DFT results

Compound; Symmetry; Method; Result; experiment
TiW₂O₇; I4̄m2; HSE06+D3; density 7.09 g/cm³; -
Ti₈VMo₃Al₄; Pmm2; r2SCAN; "density 5.40 g/cm³; energy above competing phases -5 meV/atom; cohesive energy 4.93 eV/atom; states at Fermi level 0.73 per eV per atom"; -
GeS₄; C2; r2SCAN+rVV10; "density 2.69 g/cm³; energy above competing phases 22 meV/atom; cohesive energy 3.49 eV/atom"; -
LiTmTa₅; P6₃/mmc; r2SCAN; "density 13.73 g/cm³; energy above competing phases 296 meV/atom; states at Fermi level 0.76 per eV per atom"; -
Ta2N; P-3m1; r2SCAN; "density 15.58 g/cm³; cohesive energy 7.81 eV/atom; states at Fermi level 0.375 per eV per atom"; Ta2N (P63/mmc): density 15.6 g/cm³ (300 K, bulk material), cohesive energy 7.98 eV per atom (atomization enthalpy at 298 K, thermochemical cycle)
CoWO₃(SeO₄); Pmn2₁; r2SCAN+U+rVV10; density 5.63 g/cm³; -
Mn2SiO4; I-42d; r2SCAN+U; "density 3.88 g/cm³; energy above competing phases 13 meV/atom"; Mn2SiO4 (orthorhombic, Pnma): density 4.11 g/cm³ (298 K)
Pb₂TiO₅; Pnma; r2SCAN+rVV10; "density 7.88 g/cm³; energy above competing phases 75 meV/atom; cohesive energy 5.11 eV/atom"; -